r²SCAN predicts that ordered Ca3Si0.5Ge0.5N [Fm-3m, No. 225] has an average volume per atom of 21.9 Å^3/atom.
r²SCAN gives EuSr [Cmmm, No. 65] (strained +1.5% in shear between [010] and [001]) a near-Fermi-level density of states (DOS, window half-width ≈ 0.4 eV) of 1.478 states/eV per atom and a largest single-site spin moment (m_max) of 7.296 μB.